Computed values

Formula & Case & Method & Remark & Average energy of the next-to-lowest Nb d-derived level within the conduction band, referenced to the valence-band maximum [eV] & Lower band edge of the next-to-lowest Nb d level inside the conduction band, above E_V [eV] & top of the second-lowest Nb d-derived conduction-band level, measured from the valence band maximum [eV] & Filling of the second-lowest niobium d level in the conduction band [%] & Share on Nb of the second-lowest Nb d level in the conduction band [%] \\
\hline
R3m phase of InGaZnO₄ with niobium impurities occupying 4% of the gallium lattice sites (4.9×10²⁰ per cm³) & crystal with Ga and Zn in separate layers, periodic array of neutral dopants, at the undoped r2SCAN lattice, site symmetry m, no spin-orbit coupling & TASK on r²SCAN geometries & not checked against measurements & 3.77 & 3.76 & 3.77 & 5 & 74 \\